Computed values

compound; symmetry; system; method; result
delafossite PdCoO2; -; Hf replacing Co (Hf_Co), 1 in every 7 substituted; HSE06; average DOS within approximately ±0.4 eV of the Fermi level 0.148 states/eV per atom
SbPS4; #20; (110)-oriented surface, 5.4 Å thick film; TASK; conduction band minimum below the vacuum level 3.09 eV
Ag2In; #62; (010)-oriented surface, 4.2 Å thick film; r2SCAN+SOC; workfunction 4.15 eV
PdAu2In; #119; -; r2SCAN; "average DOS within approximately ±0.2 eV of the Fermi level 0.369 states/eV per atom; mean magnitude of the group velocity on the Fermi surface 9.382 10⁵ m/s"